| Crystal | Symmetry | Theory | Result | experiment |
|---|---|---|---|---|
| tetragonal Mg2GeSe4 | I-42m, No. 121 | DFT-HSE06 | theoretical electronic band gap 3.0 eV | Mg2GeSe4 (orthorhombic, Pnma): band gap 2.02 eV (single crystal) |
| Rb6OTe2 | P-3m1 | r²SCAN+rVV10 | per-atom electron population of the occupied Rb(4p) states 6.0; band center ε_4p − E_VBM of occupied Rb states -11.19 eV; per-atom electron population of the occupied O(2p) states 5.4; band center ε_2p − E_VBM of occupied O states -0.11 eV; per-atom electron population of the occupied Te(5s) states 1.8; band center ε_5s − E_VBM of occupied Te states -9.11 eV | - |
| monoclinic ZrTiRh2Sb2 | Pm, No. 6 | DFT-r2SCAN | per-atom electron population of the occupied Sb(5s) states 1.5; band center ε_5s − E_VBM of occupied Sb states -10.00 eV; per-atom electron population of the occupied Sb(5p) states 3.6; band center ε_5p − E_VBM of occupied Sb states -3.34 eV | - |
| tetragonal Ti2Ni9In | P4/mmm, No. 123 | DFT-r2SCAN | Ti–Ni nearest-neighbor distance 2.49 Å; closest Ni–Ni contact distance 2.51 Å; Ni–In nearest-neighbor distance 2.56 Å | - |
| tetragonal CuAl2Se4 | P-42m, No. 111 | DFT-r2SCAN | hyperbolic bandwidth 0.60 eV; absorptive part ε2 of the interband dielectric function averaged from 800 to 2500 nm 2.4 | - |
| Ni2PtS6 | C2/m | r²SCAN+rVV10 shifted to the HSE06 gap | theoretical offset of the absorption onset above the band gap 0.33 eV; direct optical absorption onset E_onset at 10 μm⁻¹ 1.29 eV; direct absorption coefficient at 589 nm 50 per μm; theoretical maximum power conversion efficiency of a 0.5 μm thick solar cell from direct absorption 14.0 % | - |
| monoclinic C9H5AsS2 | P2_1/c, No. 14 | DFT-r2SCAN | Eg (r2SCAN, no SOC) 1.77 eV | - |
| triclinic C12H24Cl2N4NiO18Sr2 | P-1, No. 2 | r²SCAN+U+rVV10 | mean atomic volume 10 A^3/atom | - |